r²SCAN+rVV10 predicts that orthorhombic CsGdZnTe$_{3}$ (space group Cmcm) (evaluated at temperature T = 300 K) has a cubic anharmonic force as a percentage of the harmonic force at classical thermal displacements of 22, a four-phonon percentage of the total scattering rate of heat-carrying phonons of 12 and a coherences' conductivity κ$_{C}$ as a percentage of total lattice thermal conductivity of 7.
r²SCAN + SOC predicts that conduction electrons in tetragonal ZnCN$_{2}$ (zinc carbodiimide) (space group I-42d) has a thermoelectric power (TEP) at 900 K with doping of 1e+18 per cubic centimetre of -604 μV/K, a thermoelectric power (TEP) at 900 K with doping of 1e+19 per cubic centimetre of -406 μV/K, a thermoelectric power (TEP) at 900 K with doping of 1e+20 per cubic centimetre of -215 μV/K and a thermoelectric power (TEP) at 900 K with doping of 1e+21 per cubic centimetre of -77 μV/K.
r²SCAN + SOC predicts that holes in InSbO4 (space group P21/c) has a thermoelectric power (TEP) at 300 K with doping of 1e+18 per cubic centimetre of 568 μV/K, a thermoelectric power (TEP) at 300 K with doping of 1e+19 per cubic centimetre of 372 μV/K, a thermoelectric power (TEP) at 300 K with doping of 1e+20 per cubic centimetre of 187 μV/K and a thermoelectric power (TEP) at 300 K with doping of 1e+21 per cubic centimetre of 64 μV/K.
r²SCAN + SOC gives conduction electrons in monoclinic Ba$_{2}$CaWO$_{6}$ (barium calcium tungsten oxide) (space group C2/m) a thermoelectric power (TEP) at 600 K with doping of 1e+18 per cubic centimetre of -695 μV/K, a thermoelectric power (TEP) at 600 K with doping of 1e+19 per cubic centimetre of -497 μV/K, a thermoelectric power (TEP) at 600 K with doping of 1e+20 per cubic centimetre of -302 μV/K and a thermoelectric power (TEP) at 600 K with doping of 1e+21 per cubic centimetre of -130 μV/K.
HSE06 + SOC predicts that holes in triclinic CeHf$_{3}$O$_{8}$ (space group P-1) has a thermoelectric power (TEP) at 300 K with doping of 1e+18 per cubic centimetre of 695 μV/K, a thermoelectric power (TEP) at 300 K with doping of 1e+19 per cubic centimetre of 497 μV/K, a thermoelectric power (TEP) at 300 K with doping of 1e+20 per cubic centimetre of 301 μV/K and a thermoelectric power (TEP) at 300 K with doping of 1e+21 per cubic centimetre of 121 μV/K.
r²SCAN+U predicts that BaCo2(PO4)2 (space group R-3) (at 600 K) has a phonon frequency below which 50% of the heat is carried of 64 cm⁻¹ and a phonon frequency below which 90% of the heat is carried of 280 cm⁻¹.
r²SCAN+rVV10 gives In4As3P (space group Pmm2) a vibrational free energy at 50 K of 29 meV/atom, a vibrational free energy at 100 K of 24 meV/atom, a vibrational free energy at 200 K of 2 meV/atom, a vibrational free energy at 298 K of -31 meV/atom, a vibrational free energy at 600 K of -175 meV/atom and a vibrational free energy at 1000 K of -426 meV/atom.
r2SCAN predicts that orthorhombic K$_{2}$ZnSi$_{2}$O$_{6}$ (space group C222$_{1}$) (remark: signs depend on the cell's orientation) has an e14 coefficient of -0.20 C/m², an e25 coefficient of -0.18 C/m² and an e36 coefficient of -0.18 C/m².
r2SCAN predicts that cubic Cu$_{3}$FeS$_{4}$ (space group P-43m) has an average frequency weighted by the Cu partial VDOS of 141 cm⁻¹, an average frequency weighted by the Fe partial VDOS of 230 cm⁻¹ and an average frequency weighted by the S partial VDOS of 254 cm⁻¹.
r²SCAN+rVV10 predicts that monoclinic EuI$_{2}$ (europium diiodide) (space group P2$_{1}$/c) has an average frequency weighted by the Eu partial VDOS of 75 cm⁻¹ and an average frequency weighted by the I partial VDOS of 73 cm⁻¹.
r²SCAN + SOC predicts that conduction electrons in orthorhombic NaHgPO$_{4}$ (space group Cmcm) has a thermoelectric power (TEP) at 300 K with doping of 1e+18 per cubic centimetre of -389 μV/K, a thermoelectric power (TEP) at 300 K with doping of 1e+19 per cubic centimetre of -200 μV/K and a thermoelectric power (TEP) at 300 K with doping of 1e+20 per cubic centimetre of -62 μV/K.
r²SCAN+rVV10 predicts that orthorhombic EuAl$_{2}$Se$_{4}$ (space group Cccm) (remark: without LO-TO splitting) has an ω$_{max}$(Γ) of 436 cm⁻¹.
r2SCAN predicts that orthorhombic CaRuO$_{3}$ (calcium ruthenium trioxide) (space group Pnma) has an rms vibrational amplitude of calcium along a single axis at T = 0 K of 0.048 Å, an rms vibrational amplitude of ruthenium along a single axis at T = 0 K of 0.029 Å and an rms vibrational amplitude of oxygen along a single axis at T = 0 K of 0.056 Å.
r²SCAN+rVV10 gives orthorhombic C$_{8}$H$_{4}$N$_{4}$O$_{2}$Pb (space group C222$_{1}$) a ΔH$_{f}$ of -0.15 eV atom⁻¹.
r2SCAN gives cubic YPd$_{3}$S$_{4}$ (space group Pm-3n) an electrical resistivity at 300 K of 97.0 μΩ cm.
r2SCAN predicts that monoclinic ordered K$_{0.5}$Na$_{0.5}$VO$_{3}$ (space group C2/c) has an average ħω_LO of 53 meV.